First-principles data

(401) Zr3Pd4P3 surface (space group Pnma) by r²SCAN → work function 4.0 eV
(001) Sc2FeRu2Al surface (space group Cmcm) by r²SCAN → work function 3.5 eV
(10-11) La7AcZr6N14 surface (space group R-3) by r²SCAN → work function 2.3 eV
(10-12) Sr2CoTaO6 surface (space group P63/mmc), treated as non-magnetic by r²SCAN → work function 4.8 eV
(100) ZrGe surface (space group P213) by r²SCAN → work function 4.4 eV
(010) TaNi surface (space group Cmcm), treated as non-magnetic by r²SCAN → work function 3.9 eV
(111) full-Heusler Pd2MnSb surface by r²SCAN → work function 4.9 eV
(104) RuPt surface (space group P4/mmm) by r²SCAN → work function 5.3 eV
CaTh2Ge2 (space group P4/mbm), (110) surface by r²SCAN → work function 3.0 eV
rhombohedral Sb (space group R-3m), (01-12) surface by r2SCAN+rVV10 → work function 4.3 eV; vs experimental value: Sb (rhombohedral, R-3m): work function 4.6 eV
LaPtGa6 (space group P4/mmm), (102) surface by r²SCAN → work function 4.4 eV
(10-11) Hf10Ge7 surface (space group P-31m) by r²SCAN → work function 3.7 eV
(100) LiTiTa3N5 surface (space group C2) by r²SCAN → work function 3.7 eV
Co2NiSi6 (space group Immm), (101) surface, no spin by r²SCAN → work function 5.1 eV
(111) LuB2C2 surface (space group P4/mbm) by r²SCAN → work function 3.8 eV
(010) InSn2Bi surface (space group Pmmn) by r2SCAN+rVV10 → work function 4.1 eV